HSE06 on r²SCAN+rVV10 geometries predicts that antipolar orthorhombic (Pbca) HfO2 with Y on 6.25% of the cation sites, Ce on 3.12% of the cation sites and compensating vacancies on 1.56% of the O sites (stress-free, one quasi-random Hf29Y2CeO63 cell) (remark: not checked against measurements) has a calculated bandgap energy (counting any defect levels) of 3.59 eV.
optB88-vdW//r²SCAN+rVV10 gives MoO2Br2 adsorbed on SiOCH model surface of methylated a-SiO<sub>2</sub> (2.8 Si-CH<sub>3</sub>/nm², 1.4 OH/nm²) (surface cell area 1.45 nm²) (remark: not checked against measurements; one patch of a glass that a learned potential made; the slab may have a lower form) a ΔE<sub>ads</sub> for the molecularly adsorbed state (negative = stable) of -0.85 eV.
r²SCAN+rVV10 predicts that the reaction OH* + BuPO3H2 → O2P(OH)Bu* + H2O (BuPO3H2 = butylphosphonic acid) on a-Al<sub>2</sub>O<sub>3</sub> with a surface OH coverage of 7.2 per nm² (surface cell area 1.11 nm²) (remark: not checked against measurements; one patch of a glass that a learned potential made; other bonds change too; the path is probably at a poor site; the slab has a lower form) has a reaction energy to the adsorbed products, relative to the separated reactants of -1.63 eV, an overall reaction energy, separated reactants to separated products of -0.49 eV and a byproduct desorption energy, E<sub>des</sub> of 1.14 eV.
rev-vdW-DF2 predicts that D023 zirconium trialuminide (remark: not checked against measurements) has a ΔG<sub>f</sub>(200 °C), harmonic approximation of -0.466 eV atom⁻¹, a ΔG<sub>f</sub>(300 °C), harmonic approximation of -0.459 eV atom⁻¹ and a ΔG<sub>f</sub>(400 °C), harmonic approximation of -0.453 eV atom⁻¹.
LDA on r²SCAN+rVV10 geometries gives an m-Hf<sub>0.5</sub>Zr<sub>0.5</sub>O<sub>2</sub> (111) slab in vacuum (P21/c, 6 cation layers) (alternately stacked hafnium and zirconium planes, uncoated) (remark: not checked against measurements) a γ<sub>surf</sub> (mean of both faces) of 1.58 J m-2, an energy with respect to the bulk monoclinic (P21/c) phase of 403.0 meV per cation and an absolute difference in E<sub>vac</sub> between the top and bottom surfaces of 0.02 eV.
DFT (LDA) predicts that polar orthorhombic (Pca21) HfO2 with Mg on 3.12% of the cation sites and compensating vacancies on 1.56% of the O sites ((001) film at +1% biaxial strain, one quasi-random Hf31MgO63 cell, single domain, axis 1 the long one and 3 along the polarization as counted from fluorite) (remark: not checked against measurements) has an effective piezoelectric coefficient d<sub>33</sub>,f of a clamped film along the film normal of -4.23 pm/V.
LAK on r²SCAN geometries predicts that an In atom (bonded to 6 O at 2.08 to 2.35 Å) in a-InGaZnO<sub>4</sub> obtained at a quenching rate of 270 K ps⁻¹ (defect-free quenched configuration #2) (remark: such values missed their lab check, which had only other elements; a learned potential made the glass) has a C_Q(¹¹⁵In) of 115 MHz.
DD-PBE0 on r²SCAN+rVV10 geometries predicts that rutile TiO2 with 1 La for Ti and 1 F for O in 8 formula units (lowest arrangement found, stress-free, space group P1) (remark: not checked against measurements; the rutile cell is partly reconstructed) has a calculated bandgap energy of 4.29 eV.
PBE0-D3(BJ)/SMD//B3LYP-D4 predicts that the reaction in water of the HF<sub>2</sub>⁻ anion with the silicon nitride model compound Si(OH)<sub>3</sub>-NH<sub>2</sub> to break the Si–N bond (3 additional explicit water molecules, 1 M etchant, associative mechanism) (remark: this method missed its lab check; the change with temperature is unreliable; ωB97M-V's Si-N barriers are far below those from measured etch rates) has a per-bond log10 TST rate (rate in s⁻¹) for 1 M etchant at T = 80 °C of 6.5.
DFT-HSE06 predicts that Sn on Si's site next to interstitial C in diamond cubic Si [Fd-3m] (charge +1, spin 1/2, about Cs symmetry, nucleus: Si with 1 C at 1.82 Å and 3 Si at 2.34 to 2.40 Å, 1.82 Å from the atom with the most spin) (remark: sensitive to the k-mesh; rough, as it's sensitive to the k-mesh; the isotropic part lacks core polarization) has a smallest-magnitude principal value of the ²⁹Si hyperfine tensor of 27.5 MHz, a ²⁹Si principal hyperfine coupling constant (intermediate in magnitude) of 29.7 MHz and a ²⁹Si A-tensor eigenvalue of greatest magnitude of 31.8 MHz.
rev-vdW-DF2 gives the band of the Ge-H stretch of GeH bonded to four Ge (one mode per cell) at the reacting site after the step GeH3* → GeH* + H2(g) (at two bonded surface atoms (Ge-GeH3 and Ge-H)) on H/Ge(110) (H-capped everywhere but the reacting site) (1.4 nm² surface cell) (remark: not checked against measurements; the product may have lower forms) an out-of-plane IR intensity per cell of 4.3 km/mol.
r²SCAN on HSE06 geometries gives the vacancy–Al complex (VZn–AlZn) in B4 zinc(II) oxide (charge +1, spin 1, about Cs symmetry, nucleus: O with 3 Zn at 2.00 to 2.01 Å, with the most spin, mean of 2 alike) a C<sub>Q</sub>(¹⁷O) of -6.89 MHz and a net spin within the atom's Voronoi cell of 0.572 electrons.
DD-PBE0 on HSE06 geometries predicts that N on O's site next to a vacancy of O in monoclinic HfO2 [P21/c] (charge 0, spin 1/2, on the O site with 4 Hf at a mean 2.20 Å and the O site with 3 Hf at a mean 2.08 Å, about C1 symmetry) has a net unpaired spin on all hafnium atoms combined of 0.66 electrons, a net unpaired spin on all nitrogen atoms combined of 0.06 electrons and a net unpaired spin on all oxygen atoms combined of 0.28 electrons.
transition-state theory on r²SCAN+rVV10 predicts that the reaction Hf(NMe2)4 → C8H23HfN4* + H* (by C-H scission; Hf(NMe2)4 = tetrakis(dimethylamido)hafnium) at a full inhibitor layer of aniline (bound by aniline → C6H6N* + ½ H2; 4.3 per nm²), less one molecule per cell, on bare NiAl(110) (0.92 nm² cell, gas at 10 Pa) (remark: not checked against measurements; a product has no bond to the surface, and might desorb; with estimated vibrations) has a log10 of the back-reaction rate constant in s⁻¹ at 250 °C of 8.0.
RPBE//rev-vdW-DF2 predicts that PF<sub>3</sub> on N-precovered Ru(0001) (3.8 N/nm²) (supercell area of 1.59 nm²) (remark: the same calculation in rev-vdW-DF2 missed its lab check on clean surfaces) has an adsorption energy (negative values indicate binding) of -0.97 eV.
r²SCAN+rVV10 predicts that a ferroelectric o-phase (Pca21) Hf<sub>0.5</sub>Zr<sub>0.5</sub>O<sub>2</sub> (111) layer between two grounded W-terminated WN (0001) contacts (6 cation planes thick, ordered alloy, NiAs-type WN strained to fit the film, abrupt single-domain model, polarization counted from cubic fluorite, at the interface that the polarization points away from) (remark: not checked against measurements) has a number of contacts per unit area between film O and electrode W atoms of 15.5 per nm², a shortest contact distance between film O and electrode W atoms of 1.98 Å, an average O–W contact length (O in the film, W in the electrode) of 2.20 Å, a number of contacts per unit area between film Hf and electrode W atoms of 15.5 per nm², a shortest contact distance between film Hf and electrode W atoms of 2.99 Å and an average Hf–W contact length (Hf in the film, W in the electrode) of 3.39 Å.
r²SCAN ΔSCF on r²SCAN+rVV10 geometries predicts that an N atom (bonded to 2 C and Hf, and to Mo of the surface; one of 3 alike) of intact adsorbed HfCp(NMe2)3 on clean Mo(110) (adsorbate coverage of 0.89 per nm²) (remark: its lab check passed, but had no case like this) has a N 1s binding energy (referenced to the Fermi level, calibrated to one measured line) of 398.92 eV.
rev-vdW-DF2 gives SiCl<sub>3</sub>F* dissociation to SiCl<sub>3</sub>* + F* on Si-terminated IrSi(011) (cell axes ordered b < a < c) (remark: not checked against measurements) a reaction energy with each species adsorbed separately of -1.50 eV.
optB88-vdW//rev-vdW-DF2 gives the reaction Cu(hfac)* → Cu* + hfac* on Cu(111) (hfac: hexafluoroacetylacetonate) (remark: this method puts whole depositions too far uphill) a reaction energy with each species adsorbed separately of 0.59 eV.
ωB97M-V without VV10//ωB97X-D3(BJ) gives gaseous NbF2Cl (name: chlorodifluoroniobium) an electric dipole moment of 1.51 D.
DFT-r2SCAN gives Fe replacing Si (FeSi) in beta-silicon nitride (spin state with total moment 4 μB for defect charge 0 and 5 μB for defect charge -1) (remark: the spin is unsure; may be a broken-symmetry spin state; from an extrapolated curve; such barriers missed their lab check, and real ones can be far lower) a classical hole capture barrier at charge -1 from the configuration coordinate diagram of 0.00 eV and an activation barrier for capture of a hole at charge -1, Marcus model of 0.00 eV.
transition-state theory on r²SCAN+rVV10 predicts that butanethiol adsorbed on AlN(0001), with NH2 on three in four of the top Al atoms and NH3 on the rest (1.00 nm² cell) (remark: not checked against measurements; the polar slab has an unscreened field) has an Arrhenius activation energy for molecular desorption (250 °C) of 0.44 eV, a log10 of the desorption prefactor of the molecularly adsorbed species in s⁻¹ at 250 °C of 17.1, a 150 °C rate constant for desorption as the intact molecule, as log10(k/s⁻¹) of 11.8 and a 250 °C rate constant for desorption as the intact molecule, as log10(k/s⁻¹) of 12.8.
r²SCAN ΔSCF predicts that a Ti atom (bonded to 5 N at 2.06 to 2.13 Å; 2.2 Å from the defect's centre; 2.1 Å into the electrode from the electrode's outer plane) at an N vacancy (4.2 Å into the electrode from the electrode's outer plane) in a stack of m-phase HfO<sub>2</sub>(010) film between TiN(001) contacts with 3.7 added oxygen atoms per square nanometer (remark: atoms' shifts narrowly missed their lab check; one small model of the interface) has a Ti 2p core-level shift relative to the same atom in the defect-free structure of -0.32 eV.
B3LYP-D4/C-PCM with 12 explicit outer waters gives the [TiO(C<sub>2</sub>H<sub>4</sub>NO<sub>2</sub>)(OH)<sub>3</sub>(H<sub>2</sub>O)]²⁻ dianion in the aqueous phase (octahedral, singlet, ligand bound by 1 amine N; ligand, in any protonation state: glycinate) a mean coordination bond length ⟨Ti–N(amine)⟩ of 2.277 Å, a d<sub>avg</sub>(Ti=O) of 1.684 Å, a mean Ti–O(hydroxo) distance of 1.970 Å, a mean Ti–O(water) bond distance of 2.624 Å, a number of hydrogen bonds donated to outer-sphere water molecules of 2 and a number of H-bonds accepted by the solute from the outer waters of 12.